First-principles data

full-Heusler AlTaFe2 in #225 / DFT-r2SCAN / gap slope with pressure: 3.5 meV/GPa / calculated gap slope with log volume: -0.83 eV / calculated least direct gap slope with log volume: -0.92 eV / hydrostatic bulk modulus: 239 GPa
SnMn3O8 in #186 / r2SCAN+U / gap slope with pressure: 29.0 meV/GPa / calculated gap slope with log volume: -4.12 eV / calculated least direct gap slope with log volume: -4.72 eV / log moment slope with log volume: 0.44 / hydrostatic bulk modulus: 142 GPa